When Gd-substituted wurtzite AlN (33.3% cation-site substitution) ((0001) film, biaxial strain ε = +3%, one Al32Gd16N48 quasirandom cell, lowest-lying unconstrained +P to −P path found, 48 f.u.) is calculated with r2SCAN+rVV10 (remark: not checked against measurements), the switching barrier is 32.4 meV per formula unit.
We ran r2SCAN on r2SCAN+rVV10 geometries on a Cl atom (in Cl3HHfLaO2; bonded to Hf and La) of the adsorbed product of the step La-O-H* + HfCl4 → La-O-HfCl3* + HCl (earlier: LaCp3 binds at O-H and loses Cp as CpH, then H2O replaces the grafted group's Cp with OH, releasing CpH (twice)) on α-cristobalite SiO2(101) with 4.9 Q³ silanols/nm² (surface coverage 0.61 nm⁻²) (remark: the product may have lower forms) and found that its Bader charge of Cl (ground state) is -0.69 e, its Bader charge of Cl (with the core hole, counting its charge) is 0.06 e and its adsorbate's gain of Bader electrons with the core hole (which overstates the charge transfer) is 0.13.
When a Zn atom (bonded to 4 O; 3.34 Å from the defect) at an O vacancy (charge 0; the missing O was bonded to 3 In and 1 Zn; nearest metals In at 1.5 Å, In at 2.0 Å, Zn at 2.8 Å, In at 2.8 Å and In at 3.3 Å) in amorphous InGaZnO4 of low density (5.24 g/cm³) is calculated with LAK on r2SCAN geometries (remark: such values missed their lab check; a learned potential made the glass), the quadrupole coupling C_Q of ⁶⁷Zn is -22.7 MHz.
When the reaction Si-H* + Ge2H6 → Si-GeH2(GeH3)* + H2 on Si(100)-(2×1), with one H on each dimer atom (1.18 nm² cell) is calculated with HSE06-D3(BJ)//r2SCAN+rVV10 (remark: r2SCAN+rVV10 missed its lab check on barriers), the activation barrier (from the adsorbed state) is 2.42 eV and the transition-state energy (relative to the separated reactants) is 1.88 eV.
When Nb5B6 (space group Cmmm) (r²SCAN meta-GGA geometry, axes labelled b, c, a from longest to shortest) is calculated with LAK + Boltzmann transport with a constant mean free path (remark: the same calculation in r2SCAN missed its lab check), the ordinary weak-field Hall coefficient at 295 K (negative if electron-like) (field along a) is -5.12 ×10⁻¹⁰ m³/C, the ordinary weak-field Hall coefficient at 295 K (negative if electron-like) (field along b) is -2.60 ×10⁻¹⁰ m³/C, the ordinary weak-field Hall coefficient at 295 K (negative if electron-like) (field along c) is -0.871 ×10⁻¹⁰ m³/C and the ordinary weak-field Hall coefficient at 295 K (negative if electron-like) (averaged over directions) is -2.86 ×10⁻¹⁰ m³/C.
We ran r2SCAN + T-matrix and Boltzmann transport on the Zn_Al defect in α-Al2O3 (q = -1, defect density 1×10²⁰ cm⁻³, without phonon-carrier scattering, orientational average) (remark: this method missed its lab check on dopants that give free carriers; the defect's scattering is probably a little low) and found that its reduction of the lattice thermal conductivity at 300 K is 20 % and its added thermal resistivity at 300 K is 6.3 m K/kW.
We ran DFT-r2SCAN on an O atom (of a hydroxyl; neighbours In at 2.10 Å (which has 4 O), In at 2.13 Å (5 O); H at 0.983 Å; 0.98 Å from the defect) at interstitial H (charge +1; as a hydroxyl; nearest metals In at 2.7 Å, In at 2.8 Å, In at 3.1 Å, In at 3.2 Å and In at 3.2 Å) in non-crystalline In2O3 (remark: not checked against measurements; a learned potential made the glass; includes a lasting rearrangement of the glass; without the cell's charged background, about 0.2 eV higher per unit of positive charge; with the core hole its sign may differ) and found that its initial-state O 1s binding-energy shift (relative to its element's mean in the defect-free film) is 1.12 eV and its initial-state O 1s binding-energy shift (relative to the same atom without the defect) is 1.13 eV.
We ran r2SCAN+rVV10 on an m-HfO2 (001) slab in vacuum (P21/c, 6 cation layers) (2 O per face in a 26 Å² surface unit cell, each replaced with 2 F) (remark: not checked against measurements) and found that its surface energy (mean of both faces, relative to the crystal and free HF and H2O at 0 K) is -0.94 J/m², its energy relative to the bulk monoclinic (P21/c) phase and free HF and H2O at 0 K is -257.8 meV per cation, its energy change from the bare film (per O replaced by 2 F, taking up HF and giving off H2O, negative if favorable) is -2.446 eV, its magnitude of the difference between its faces' vacuum levels is 0.00 eV and its change in ionisation energy from the bare film (from the bulk band edge, mean of both faces) is 1.71 eV.
When single Ru atom on freestanding GaS monolayer with one S vacancy in the top S layer (saddle-point geometry for through-sheet diffusion) is calculated with r2SCAN+rVV10 (remark: the highest hop lies on one face, not in the crossing), the height above the sheet's mid-plane is -3.79 Å, the Bader charge of Ru is 0.32 e, the Hirshfeld moment of Ru is 1.85 μB, the net spin moment is 2 μB, the shortest Ru-S distance is 2.31 Å and the deformation energy of the sheet is 0.19 eV.
We ran DFT (LDA) on Hf0.5Zr0.5O2:Y,Ta (6.25 and 6.25 cat%, respectively) in the monoclinic P21/c phase (Hf14Zr14Y2Ta2O64 SQS supercell, one configuration, matched to the polar phase's (001) plane at -2% biaxial strain, own lowest-energy orientation) (remark: not checked against measurements) and found that its mean static permittivity (at fixed strain) is 17.9, its static permittivity normal to the film (at fixed strain, with its long axis along the film's normal and its twofold axis in the film's plane) is 15.2, its mean optical permittivity is 5.19, its lowest principal static permittivity (at fixed strain) is 14.9, its middle principal static permittivity (at fixed strain) is 18.9 and its highest principal static permittivity (at fixed strain) is 20.0.
We ran r2SCAN with HSE06 band edges on Er on Si's site in alpha-Si3N4 (space group P31c) (on the 6c site with 4 N neighbours at a mean 1.74 Å) (remark: a charge may not be stable; such peaks were too low in GaN; this method missed its lab check on levels) and found that its emission peak if radiative (electron capture at charge 0) is 2.79 eV.
We ran RPBE//rev-vdW-DF2 on the reaction Ni(dmap)2* → Ni(CH3N(CH3)CHCH(CH3)O)(dmap)* + H* on Ni/Si-terminated NiSi(111) (dmap: 1-dimethylamino-2-propoxide) (remark: the surface itself rearranges; DFT didn't follow the whole path) and found that its activation barrier from the adsorbed reactant is 2.04 eV and its energy of the transition state relative to the gas-phase reactant is 1.64 eV.
When interstitial C at the Al3Sc(111)/Ru(0001) coincidence interface (1 solute per 0.87 nm², 3:13 surface unit cell match, twist angle 16.1°, Ru strain 2.7% and 2.7%) is calculated with DFT-r2SCAN (remark: not checked against measurements; an idealized interface, with no sites tried inside the Ru), the segregation energy from an interstitial site in bulk Al3Sc (negative if bound) (most stable site) is -0.53 eV.
We ran RPBE//rev-vdW-DF2 on CH3CO(a) → CH3(a) + CO(a) on the ruthenium (10-11) surface and found that its activation barrier from the adsorbed reactant is 1.06 eV.
We ran r2SCAN+rVV10 on Mo_3 cluster on graphene (unreacted with the surface) (remark: this method missed its lab check; the program warned about an electronic state) and found that its energy of the heaped or upright form less the flat-lying form is -0.09 eV.
We ran binary-encounter-Bethe (BEB) theory on Hartree-Fock orbitals with an ωB97M-V threshold on gaseous TiEtCl2 (name: dichloro(ethyl)titanium) (remark: not checked against measurements; Hartree-Fock's electronic state may differ from DFT's) and found that its peak total electron-impact ionization cross section is 14.8 Å² and its electron energy at the peak of the ionization cross section is 73 eV.
We ran RPBE//rev-vdW-DF2 on splitting of chemisorbed CH3CH into adsorbed CH2CH and a hydrogen adatom on Al-terminated θ-CuAl2(001) (remark: not checked against measurements) and found that its reaction energy (each species adsorbed separately) is 0.29 eV.
When the reaction O-H* + Hf(NMe2)4 → O-Hf(NMe2)3* + HNMe2 (Hf(NMe2)4 = tetrakis(dimethylamido)hafnium) on hydroxylated w-ZnO(0001) with 5.6 bridging OH nm⁻² (1.08 nm² supercell, gas pressure 10 Pa) is calculated with transition-state theory on HSE06-D3(BJ)//r2SCAN+rVV10 (remark: r2SCAN+rVV10 missed its lab check on sticking probabilities; crowded by its periodic images; the polar slab has an unscreened field), the log10 of the reverse rate constant in s⁻¹ (250 °C) is 6.1 and the log10 of the reaction probability per collision (250 °C) is 0.0.
When gas-phase ScCl3⁺ production via e⁻ + ScCl3(PH3) → ScCl3⁺ + PH3 + 2e⁻ is calculated with PBE0-D3(BJ)//ωB97X-D3(BJ) (remark: not checked against measurements), the thermochemical threshold energy at 0 K is 11.67 eV.
We ran DFT-r2SCAN on an H atom (neighbours Zn at 1.69 Å (which has 3 O), In at 2.08 Å (4 O), In at 2.15 Å (4 O); nearest O at 2.64 and 2.70 Å) at an O vacancy holding one H (charge +1; as H on metal; the missing O was bonded to 2 In and 2 Zn; nearest metals Zn at 1.9 Å, In at 2.0 Å, In at 2.2 Å, Zn at 2.4 Å and Zn at 3.0 Å) in amorphous In-Ga-Zn oxide (In:Ga:Zn = 5:1:6) (remark: such values missed their lab check, which had only other elements; a learned potential made the glass) and found that its quadrupole coupling C_Q of ²H is 0.042 MHz and its field-gradient asymmetry η is 0.42.
We ran r2SCAN+rVV10 on rev-vdW-DF2 geometries on one Al atom on free-standing pristine monolayer 1H-TaS2 (remark: not checked against measurements; noisy, as this method makes the sheet falsely magnetic) and found that its barrier to pass through the sheet from where it lands is 3.49 eV.
We ran transition-state theory on r2SCAN+rVV10 on MoO2Cl2 adsorbed on TiN(111) surface with a full O monolayer at bulk-continuation N sites, one in three O present as O-H (0.93 nm² supercell) (remark: not checked against measurements; crowded by its periodic images; the adsorbed molecule is an ion) and found that its Arrhenius activation energy of molecular desorption (250 °C) is 1.25 eV, its log10 of the prefactor of molecular desorption in s⁻¹ (250 °C) is 17.5, its log10 of the rate constant of molecular desorption in s⁻¹ (150 °C) is 2.6, its log10 of the rate constant of molecular desorption in s⁻¹ (250 °C) is 5.5, its log10 of the rate constant of molecular desorption in s⁻¹ (350 °C) is 7.4 and its log10 of the rate constant of molecular desorption in s⁻¹ (450 °C) is 8.7.
When an ordered alloy with Ge on 1 of 8 Ga sites in GaAs (space group F-43m) (neutral Ga7GeAs8 cell of symmetry F-43m, in tension along [111], other stresses relaxed) is calculated with HSE06 on r2SCAN geometries (remark: not checked against measurements; earlier instabilities weren't tested), the ideal tensile strength (estimated at r2SCAN's peak strain) is 11.7 GPa.
We ran scalar-relativistic PBE0 on an isolated pair of neutral H and Y atoms (lowest electronic state found, relative to the separate atoms) (remark: not checked against measurements) and found that its interaction energy (0.6 Å apart) is 65.10 eV, its interaction energy (0.7 Å apart) is 39.27 eV, its interaction energy (0.8 Å apart) is 24.17 eV, its interaction energy (0.9 Å apart) is 14.97 eV, its interaction energy (1 Å apart) is 9.093 eV and its interaction energy (1.1 Å apart) is 5.171 eV.
When gaseous PdF4 (name: palladium tetrafluoride) is calculated with PBE0-D3(BJ)//ωB97X-D3(BJ) (remark: not checked against measurements; the double hybrid and the other functionals disagree), the vertical ionization energy is 13.07 eV.
When the gas-phase ligand-exchange reaction SiH2Cl2 + Al(C2H5)3 → SiHCl2CH2CH3 + AlH(C2H5)2 is calculated with r2SCAN-D4//ωB97X-D3(BJ) (remark: not checked against measurements), the reaction enthalpy at 298 K is -23.5 kJ/mol.
We ran HSE06 ΔSCF on r2SCAN geometries on an O atom (neighbours Zn at 1.94 Å (which has 5 O), In at 2.00 Å (5 O), In at 2.08 Å (5 O); 3.76 Å from the defect) at interstitial H (charge -1; as H on metal; nearest metals In at 1.7 Å, Zn at 2.4 Å, Zn at 2.4 Å, Zn at 2.5 Å and In at 2.8 Å) in amorphous multicomponent oxide with In, Ga and Zn cations in a mole ratio of 3:1:2 (remark: not checked against measurements; a learned potential made the glass; usually not the lowest form at this charge; without the cell's charged background, about 0.2 eV higher per unit of positive charge) and found that its core-level O 1s binding-energy shift (relative to its element's mean in the defect-free film) is -0.86 eV.
We ran DFT-r2SCAN on an In atom (bonded to 6 O; 3.64 Å from the defect) at an O vacancy (charge +2; the missing O was bonded to 4 Zn; nearest metals Zn at 2.2 Å, Zn at 2.3 Å, Zn at 2.5 Å, Zn at 2.6 Å and Zn at 2.7 Å) in amorphous multicomponent oxide with In, Ga and Zn cations in a mole ratio of 1:3:6 (remark: such values missed their lab check, which had only other elements; a learned potential made the glass) and found that its quadrupole coupling C_Q of ¹¹⁵In is -96 MHz and its field-gradient asymmetry η is 0.88.
We ran PBE0-D3(BJ)/SMD//B3LYP-D4 on the reaction of H3PO4 with Hf(OH)3–OHf(OH)3 (model compound for HfO2) that cleaves the Hf–O linkage in aqueous solution (pathway with the entering group first bound to the metal, at 1 M etchant with 3 more explicit waters) (remark: this method missed its lab check; a lower path may exist; the metal has fewer neighbors than in many solids, so may react far more easily than its film; the metal may hold too few waters; ωB97M-V's barriers on metals are below measured ones; forms with a further bridge, which can be much lower, were left out) and found that its Gibbs energy barrier at 25 °C (largest rise from the reactants or any minimum reached first, even off the path) is 47.3 kJ/mol and its log10 of the Eyring rate per bond in s⁻¹ (25 °C, 1 mol/L of etchant) is 4.5.
When an O atom (bonded to 2 In, 1 Ga and 1 Zn; 2.49 Å from the defect) at interstitial H (charge -1; as a hydroxyl; nearest metals Ga at 2.4 Å, Zn at 2.6 Å, Ga at 2.6 Å, Ga at 2.6 Å and In at 2.9 Å) in amorphous multicomponent oxide with In, Ga and Zn cations in a mole ratio of 2:1:1 is calculated with DFT-r2SCAN (remark: such values missed their lab check; a learned potential made the glass; the structure isn't a minimum in HSE06; metals trap two of the electrons, and in HSE06 such forms are almost never as stable as charge +1; includes a lasting rearrangement of the glass), the quadrupole coupling C_Q of ¹⁷O is -2.95 MHz and the field-gradient asymmetry η is 0.08.
When the reaction Co(CH3N(CH2)CH2CH2N(CH3)CH3)* → Co* + CH3N(CH2)CH2CH2N(CH3)CH3* on Si-terminated CoSi2(111) is calculated with harmonic transition-state theory on r2SCAN+rVV10//rev-vdW-DF2 (remark: the same calculation in rev-vdW-DF2 missed its lab check on barriers), the log10 of the forward rate constant in s⁻¹ (200 °C) is 4.4, the log10 of the forward rate constant in s⁻¹ (300 °C) is 5.9, the log10 of the forward rate constant in s⁻¹ (400 °C) is 7.0 and the log10 of the backward rate constant in s⁻¹ (300 °C, per site at unit coverages) is 6.6.
We ran rev-vdW-DF2 on atomic carbon adsorbed on iridium (211) (remark: this method missed its lab check) and found that its formation energy (against CH4(g) and H2(g)) is 1.27 eV.